DFT results

[one-shot HSE06 on r²SCAN+rVV10 orbitals and geometries] a free-standing (100) film of 4 cation layers cut from polar orthorhombic (Pca21) Hf0.5Zr0.5O2, polar axis c, Hf and Zr in alternate planes, with 2 × (O replaced by 2 F) on each face per 26 Å² cell (remark: this method missed its lab check; the k-mesh can miss a band edge): depth of the bulk valence band maximum below the vacuum level of the positive polar face = 10.15 eV, ionization energy from the bulk VBM at the negative polar surface = 10.19 eV
[r²SCAN+rVV10] a free-standing (112) film of 8 cation layers cut from tetragonal (P42/nmc) ZrO2, indexed on a 3.6 × 3.6 × 5.2 Å cell, at -3% biaxial strain, bare (remark: not checked against measurements; it may have no barrier to the lower form; only metastable; the k-mesh can miss a band edge): energy from the valence band maximum to the vacuum level (average of both surfaces) = 5.96 eV, mean electron affinity of the two faces = 2.52 eV, calculated band gap (counting any surface states) = 3.4 eV
[one-shot HSE06 on r²SCAN+rVV10 orbitals and geometries] substrate-free (001) film of beta-Ga2O3 (C2/m) made up of 6 cationic layers, indexed on a 12.2 × 3.0 × 5.8 Å cell, 2×1 cell, with 2 × (O replaced by 2 F) on each face per 37 Å² cell (remark: not checked against measurements; the k-mesh can miss a band edge): energy from the valence band maximum to the vacuum level (average of both surfaces) = 11.16 eV, mean electron affinity of the two faces = 6.71 eV, calculated band gap (counting any surface states) = 4.5 eV
[r²SCAN+rVV10] freestanding (-111)-oriented monoclinic HfO2 (P21/c) thin film with a thickness of 5 cation layers, exchange of one O for 2 F on both faces, 2 per face per 44 Å² cell (remark: not checked against measurements; the k-mesh can miss a band edge): energy from the valence band maximum to the vacuum level (average of both surfaces) = 8.36 eV, mean electron affinity of the two faces = 3.67 eV, calculated band gap (counting any surface states) = 4.7 eV
[HSE06 on r²SCAN+rVV10 geometries] a free-standing (110) film of 7 cation layers cut from zinc blende (F-43m) GaN, indexed on a 4.5 × 4.5 × 4.5 Å cell, bare (remark: this method missed its lab check; the k-mesh can miss a band edge): depth of the bulk valence band maximum below the average of the two surface vacuum levels = 6.58 eV
[one-shot HSE06 on r²SCAN+rVV10 orbitals and geometries] free-standing (101) slab of tetragonal (P42/nmc) HfO2 with 6 cation layers, indices referred to a 3.6 × 3.6 × 5.2 Å cell, clean surfaces, 2 Al substituting for Hf and 1 O vacancy per 45 Å² surface cell, dopants in the second cation layer from the surface (remark: not checked against measurements; the doped film is only metastable; the k-mesh can miss a band edge): ionization energy of the surface near the dopants = 7.06 eV, IP (far surface) = 7.90 eV, electron affinity of the surface near the dopants = 1.98 eV, depth of the conduction band minimum below the vacuum level of the far face = 2.82 eV, calculated band gap (counting any surface states) = 5.1 eV
[one-shot HSE06 on r²SCAN+rVV10 orbitals and geometries] free-standing TiO2(101) thin film (rutile, P42/mnm, 6 cation layers), 2 by 1 cell, each surface having taken up 5 HF for every 50 Å² (remark: not checked against measurements; some molecules are loosely bound and turn easily; sensitive to the arrangement of H; the k-mesh can miss a band edge): energy from the valence band maximum to the vacuum level (average of both surfaces) = 8.39 eV
[r²SCAN+rVV10] freestanding (-111)-oriented monoclinic ZrO2 (P21/c) thin film with a thickness of 6 cation layers, bare, doped with 1 Si for Zr per 44 Å² cell, dopants in the middle layers (remark: not checked against measurements; the k-mesh can miss a band edge): E_vac − E_VBM at the surface with the higher E_vac = 6.89 eV, IE (lower-E_vac face) = 6.44 eV, higher-vacuum-level-side electron affinity = 3.26 eV, electron affinity (E_vac − E_C), lower-E_vac surface = 2.81 eV, calculated band gap (counting any surface states) = 3.6 eV
[r²SCAN+rVV10] unsupported (100) nanosheet of 5 cation layers taken from cubic rock-salt AlN (Fm-3m), bare surfaces (remark: the same calculation in HSE06 missed its lab check; the k-mesh can miss a band edge): depth of the bulk valence band maximum below the average of the two surface vacuum levels = 4.83 eV